DFT results

[LDA] BeZnSnSiP₄ [I4̄, No. 82]: hole mass (harmonic mean over directions) = 0.234 m_e
[r²SCAN] Rb₂SeI₆ [Fm3̄m, No. 225] (remark: doubtful): hole mass (harmonic mean over directions) = 0.824 m_e
[SCAN+rVV10] NaScGeO₄ [I4̄, No. 82] (remark: doubtful): hole mass (harmonic mean over directions) = 4.227 m_e
[LDA] CaGa₂Sb₂O₇ [R32, No. 155] (remark: doubtful): hole mass (harmonic mean over directions) = 1.354 m_e
[LAK] Ge₂O₃ [P2₁/c, No. 14]: hole mass (harmonic mean over directions) = 1.740 m_e
[N12] GaRhF₆ (gallium rhodium fluoride) [R3̄, No. 148] (remark: doubtful): hole mass (harmonic mean over directions) = 6.473 m_e
[r²SCAN] Li₂YScSeS₃ [Pm, No. 6]: hole mass (harmonic mean over directions) = 0.780 m_e, highest zone-centre vibration of the computed cell = 334.1 cm⁻¹, energy of mixing from Li2YScSe4 and Li2YScS4 in the P2/m structure = 1.574 meV/atom
[PBEsol] ordered ZnS₀.₅Se₀.₂₅Te₀.₂₅ [I4̄, No. 82]: hole mass (harmonic mean over directions) = 0.306 m_e, shear modulus (Hill average) = 30.01 GPa, Young's modulus (Hill average) = 78.28 GPa, elastic constant C11 = 91.80 GPa, elastic constant C12 = 53.67 GPa
[LDA] B3GaN4 [P3m1]: hole mass (harmonic mean over directions) = 0.933 m_e
[PBEsol] Li2GaBO4 [I-4] (remark: doubtful): hole mass (harmonic mean over directions) = 2.455 m_e
[r²SCAN] CsVCl₆ (cesium vanadium chloride) [C2/m, No. 12] (remark: doubtful): hole mass (harmonic mean over directions) = 2.161 m_e
[r²SCAN] LaGaSe2 [P21]: hole mass (harmonic mean over directions) = 0.648 m_e, shear modulus (Hill average) = 33.32 GPa, Young's modulus (Hill average) = 82.89 GPa, Poisson's ratio (Hill average) = 0.244, longitudinal speed of sound in a polycrystal = 4.038 km/s
[LDA] Ca₂ZnTe₂S [Immm, No. 71]: hole mass (harmonic mean over directions) = 0.466 m_e
[LDA] Ca₂AgInTe₄ (calcium silver indium telluride) [I4̄2m, No. 121]: hole mass (harmonic mean over directions) = 1.364 m_e, elastic constant C11 = 39.12 GPa, elastic constant C12 = 35.99 GPa, elastic constant C13 = 34.01 GPa, elastic constant C33 = 49.24 GPa
[rev-vdW-DF2] Cu2SiS2Se [Imm2] (remark: doubtful): hole mass (harmonic mean over directions) = 1.083 m_e
[r²SCAN] K2InGaH4 [Amm2] (remark: doubtful): hole mass (harmonic mean over directions) = 0.178 m_e
[r²SCAN] Mg₄P₂O [I4/mmm, No. 139]: hole mass (harmonic mean over directions) = 0.589 m_e
[r²SCAN] CsIBr₂ [R3̄m, No. 166]: hole mass (harmonic mean over directions) = 1.455 m_e
[r2SCAN+D3(BJ)] Ga₆Se₅S [P3m1, No. 156]: hole mass (harmonic mean over directions) = 0.348 m_e
[LMBJ] LiTiRhGe (lithium titanium rhodium germanide) [F4̄3m, No. 216] (remark: doubtful): hole mass (harmonic mean over directions) = 0.972 m_e
[vdW-DF-cx] Li₄AuBr₅ (lithium gold bromide) [R3m, No. 160]: hole mass (harmonic mean over directions) = 1.174 m_e
[LDA] CsScS2 [R-3m]: hole mass (harmonic mean over directions) = 0.461 m_e, shear modulus (Hill average) = 35.23 GPa, Young's modulus (Hill average) = 88.11 GPa, elastic constant C11 = 101.8 GPa, elastic constant C12 = 30.23 GPa
[mBEEF] Sc2InYN4 [Cm]: hole mass (harmonic mean over directions) = 0.691 m_e
[HISS] KRb₂Cu₃AsP [R3m, No. 160]: hole mass (harmonic mean over directions) = 0.996 m_e, shear modulus (Hill average) = 7.62 GPa, Young's modulus (Hill average) = 20.68 GPa, highest zone-centre vibration of the computed cell = 354.9 cm⁻¹, energy of mixing from KRb2Cu3P2 and KRb2Cu3As2 in the R-3m structure = 0.223 meV/atom, Poisson's ratio (Hill average) = 0.357
[r2SCAN+SOC] KTlI2 [R3m]: hole mass (harmonic mean over directions) = 1.484 m_e
[PBEsol] CsLu2F7 [Cmmm] (remark: doubtful: two programs disagree under PBEsol): hole mass (harmonic mean over directions) = 3.463 m_e
[rev-vdW-DF2] RaSnCl₅F [Cm, No. 8] (remark: doubtful): hole mass (harmonic mean over directions) = 1.859 m_e
[r2SCAN+rVV10] SrAuH₃ (strontium gold hydride) [R3m, No. 160]: hole mass (harmonic mean over directions) = 0.817 m_e
[AM05] MgTiO₃ (magnesium titanium oxide) [C2/m, No. 12]: hole mass (harmonic mean over directions) = 2.523 m_e
[r²SCAN] MgHgTe2 [P3m1]: hole mass (harmonic mean over directions) = 0.185 m_e
[r²SCAN] RbScTe₂ (rubidium scandium telluride) [R3̄m, No. 166]: hole mass (harmonic mean over directions) = 0.321 m_e
[LDA] Al5P3As2 [R3m]: hole mass (harmonic mean over directions) = 0.347 m_e